Calculated properties

Task: estimate the r²SCAN result for a Ga atom (bonded to 4 O; 3.66 Å from the defect) at an O vacancy (charge +2; the missing O was bonded to 1 In, 2 Ga and 1 Zn; nearest metals Ga at 2.1 Å, Ga at 2.2 Å, In at 2.5 Å, Zn at 2.8 Å and Ga at 3.7 Å) in a-InGaZnO<sub>4</sub> (low density, 5.53 g/cc) (remark: such values missed their lab check; a learned potential made the glass; the sign means little, as η is near 1).
Answer: gallium-71 quadrupolar coupling C_Q -19.2 MHz and quadrupolar asymmetry 0.98